| compound | system | functional | result |
|---|---|---|---|
| gaseous Hdmamp | name: 1-dimethylamino-2-methyl-2-propanol | ωB97X-D3(BJ) | shortest C–H bond distance 1.099 Å; max. C-H bond distance 1.111 Å; shortest C–N bond distance 1.456 Å; max. C-N bond distance 1.466 Å; length of the shortest C-C bond 1.532 Å; longest C–C bond 1.541 Å |
| gaseous chd⁺ | doublet, cation of: 1,3-cyclohexadiene | ωB97X-D3(BJ) | shortest C–H bond distance 1.094 Å; max. C-H bond distance 1.112 Å; length of the shortest C-C bond 1.389 Å; longest C–C bond 1.531 Å |
| gaseous EtPO3H2⁺ | doublet, cation of: ethylphosphonic acid | ωB97X-D3(BJ) | shortest C–H bond distance 1.098 Å; max. C-H bond distance 1.104 Å; r(C-C) 1.536 Å; carbon–phosphorus bond length 1.758 Å; shortest P–O bond distance 1.551 Å; max. P-O bond distance 1.595 Å |
| gaseous C5Me5H | name: pentamethylcyclopentadiene | ωB97X-D3(BJ) | shortest C–H bond distance 1.099 Å; max. C-H bond distance 1.109 Å; length of the shortest C-C bond 1.352 Å; longest C–C bond 1.534 Å |
| gaseous MeCpH⁺ | doublet, cation of: 1-methylcyclopentadiene | ωB97X-D3(BJ) | shortest C–H bond distance 1.092 Å; max. C-H bond distance 1.106 Å; length of the shortest C-C bond 1.396 Å; longest C–C bond 1.502 Å |
| gaseous CH2FCH=CH2 | name: 3-fluoropropene | ωB97X-D3(BJ) | shortest C–H bond distance 1.084 Å; max. C-H bond distance 1.096 Å; length of the shortest C-C bond 1.324 Å; longest C–C bond 1.496 Å; carbon–fluorine bond length 1.387 Å |